First-principles data

pseudomorphic Nb on bare cubic TaN(100), 2 monolayers
functional: r²SCAN+rVV10
remark: includes a change of the substrate itself; a soft, vacancy-free slab, unlike the real crystal
Bader charge per atom of the first layer: 0.33 e

coherently strained W film on bare cubic TaN(100), 1 monolayer
functional: r²SCAN+rVV10
remark: depends on the slab's thickness, as the crystal is unstable; includes a change of the substrate itself; a soft, vacancy-free slab, unlike the real crystal
Bader charge per atom of the first layer: 0.05 e
magnitude of the top layer's Hirshfeld spin moment per atom: 0.00 μB
top layer's d-band centre relative to the Fermi level: 0.20 eV